Simulation summary

r²SCAN predicts that Cu2Ga2TeSe3 (#5) has a theoretical Eg (direct) of 0.57 eV and a bandgap calculated with spin–orbit coupling (SOC) of 0.51 eV.
r²SCAN predicts that KAgPO4 (#33) has a volume of 15.1 Å3/atom.